Calculated properties

ordered HfPtS1.5Se2.5 (P3m1, trigonal), -2% [1-100] uniaxial strain by PET-MAD-S 1.6+D3(BJ) (machine-learned potential) -> E(ε) − E(0) 3.042 meV atom⁻¹, σ_uniaxial (tensile > 0) -2.212 GPa
TiNb3SSe7 (P3m1, trigonal) by N12 -> density of electronic states g(E) within roughly 0.4 eV on either side of the Fermi level 0.518 states/eV per atom